phosphorus, free-standing 2D crystal, +0.8% uniaxial strain along a shortest lattice vector
functional: GGA-PBEsol
electron affinity: 4.23 eV

GaSbSeTe2, sheet
functional: GGA-PBE
ionization energy: 5.04 eV

HfSSe [#156]
functional: DFT-LDA
volume: 22.0 Å³ per atom

GeSnTe2 [#123]
functional: PET-OMAD-S (machine-learned potential)
volume: 28.4 Å³ per atom